Task: estimate the PBE0-D3(BJ) result for the gas-phase reaction GaHI2 → GaI2 + H.
Answer: R(Ga-H_LG) in the reactant, LG = leaving group 1.539 Å, total bond order to the leaving ligand (Wiberg-Mayer analysis) 0.89, relaxed force constant of the bond that breaks 241 N/m, Bader charge of the leaving ligand in the reactant -0.31 e and non-ZPE-corrected dissociation energy to fragments in their unrelaxed geometries 304 kJ mol⁻¹